Computed values

| Crystal | Space group | Method | Result |
|---|---|---|---|
| Rb3VSe4 | I-43m, #217 | r²SCAN + SOC | valence split off energy 0.19 eV; valence spin splitting 0.00 meV; conduction spin splitting 0.00 meV |
| Cu2MnSnSe3S | Cm, #8 | DFT (r2SCAN) | elastic constant (C11) 101 GPa; elastic constant (C12) 34.4 GPa; elastic constant (C13) 53.5 GPa; elastic constant (C22) 104 GPa; elastic constant (C23) 52.7 GPa; elastic constant (C33) 82.8 GPa |
| K3Ac2PuO6 | C2/m, #12 | hybrid DFT (HSE06) | theoretical least direct gap 2.37 eV |
| Sc4PdPtCu2 | R-3m, #166 | DFT (r2SCAN) | states at the Fermi level per eV per atom of its element (Sc 3d) 0.75; states at the Fermi level per eV per atom of its element (Pd 4d) 0.20; states at the Fermi level per eV per atom of its element (Pt 5d) 0.18; states at the Fermi level per eV per atom of its element (Cu 3d) 0.13 |
| C22H24O16Pr2 | P-1, #2 | r²SCAN+rVV10 | electron mass (at 2° from a) 4.9 m_e; electron mass (at 5° from the normal to the ab plane) 34 m_e |
| Mg2Ag2Ga3 | C2/m, #12 | DFT (r2SCAN) | permittivity at 633 nm (ε1) -18; permittivity at 633 nm (ε2) 27 |
| Ba2Zn4In3Ge | P-4m2, #115 | DFT (r2SCAN) | theoretical band gap 0.00 eV |
| Cs3Eu2I2Br5 | I4/mmm | r²SCAN+rVV10 | site moments (Eu) 6.87 μB |
| Y6Si2TeS3 | C2/m | DFT (r2SCAN) | band centre from the Fermi level (filled shells, Te 5p) -4.17 eV; electrons per atom (filled shells, S 3p) 4.7; band centre from the Fermi level (filled shells, S 3p) -4.91 eV |
| CuFeBr2Cl2 | C2, #5 | hybrid DFT (HSE06) | theoretical band gap 2.01 eV |
| Sr3CaS4 | P4/mmm, #123 | r²SCAN+rVV10 shifted to the HSE06 gap | onset of direct absorption at 1 per μm 3.90 eV; theoretical onset above band gap 0.49 eV; onset of direct absorption at 10 per μm 4.10 eV; direct absorption at 589 nm 0.00 per μm; efficiency of an ideal solar cell 0.5 μm thick by direct absorption 0.1 % |
| Rb2TcF6 | P-3m1 | DFT (r2SCAN) | energy above hull 0.0 meV/atom; cohesive energy 4.32 eV/atom; density 4.31 g/cm³ |
| RuB | I41md, #109 | DFT (r2SCAN) | unscreened plasma energy of free electrons 4.73 eV; least unscreened plasma energy over polarisations 3.74 eV; sunlight absorbed by an opaque piece 48 %; daylight through a 10 nm film 19 %; width of hyperbolic range 0.00 eV; mean interband ε2 from 800 to 2500 nm 11 |
| RhIrPt2 | R3m, #160 | DFT (r2SCAN) | states at the Fermi level per eV per atom of its element (Rh 4d) 1.67; states at the Fermi level per eV per atom of its element (Ir 5d) 1.33; states at the Fermi level per eV per atom of its element (Pt 5d) 1.25 |
| Ba4SrTe5 | I4/mmm, #139 | r²SCAN+rVV10 | electron mass (in the ab plane) 0.33 m_e; electron mass (along c) 0.72 m_e |
| LiAu3Sn4 | P63mc | DFT (r2SCAN) | interband ε2 (3 eV) 9.0; interband ε2 (5 eV) 4.3 |
| BaAl2SiS6 | P1, #1 | hybrid DFT (HSE06) | theoretical band gap 3.83 eV |
| LaGdN2 | R-3m | r²SCAN shifted to the HSE06 gap | refractive index at long wavelengths 3.25; electronic permittivity 10.5; refractive index at 589 nm 2.64; birefringence at long wavelengths 0.033; birefringence at 589 nm 0.178; onset of direct absorption at 1 per μm 0.93 eV |
| C6H10Cl6N4Sn | P21/c, #14 | r²SCAN+rVV10 | electron mass (along b) 0.66 m_e; electron mass (along c) 1.9 m_e; electron mass (normal to the bc plane) 12 m_e |
| Rb2Ce2MgS6 | C2/m, #12 | r²SCAN+rVV10 | formation energy -1.82 eV/atom |
| AlTeS3 | P21/c, #14 | r²SCAN+rVV10 | electrons per atom (filled shells, Al 3p) 1.7; electrons per atom (filled shells, Te 5s) 1.9; band centre from the valence band top (filled shells, Te 5s) -11.49 eV; electrons per atom (filled shells, Te 5p) 3.3; electrons per atom (filled shells, S 3p) 4.6; band centre from the valence band top (filled shells, S 3p) -2.42 eV |
| La2PtAs2 | P63/mmc, #194 | r²SCAN+rVV10 | formation energy -1.60 eV/atom |
| AuCrSe2 | R-3m, #166 | r²SCAN shifted to the HSE06 gap | refractive index at 589 nm (across c) 3.86; refractive index at 589 nm (along c) 3.71 |
| C11H11BF2O3S | P-1 | r²SCAN+rVV10 | elastic constant (C45) -3.6 GPa; elastic constant (C46) 0.5 GPa; elastic constant (C56) -1.1 GPa |